Calculated properties

compound	case	functional	remark	N-H bond distance [angstrom]	N–N bond length [angstrom]	shortest d(H···A) of the accepted N–H···A hydrogen bonds [angstrom]	vertical distance above the highest heavy atom of the adsorbate-free surface [angstrom]
AlN(101̄0) with one NH₂ adsorbed at each top-layer Al site and one H at each top-layer N site	N atom (in C3H10AlN2O; bonded to 2 H and N; accepting 2 H bonds from N) of the adsorbed product of the step N-AlMe(OiPr)* + N2H4 → N-Al(OiPr)(NHNH2)* + CH4 (earlier: AlMe2(OiPr) monomer binds at N-H and loses Me as CH4), adsorbed at a surface density of 1.08 × 10¹⁴ per cm²	r²SCAN+rVV10	the product may have lower forms	1.02	1.44	2.11	2.1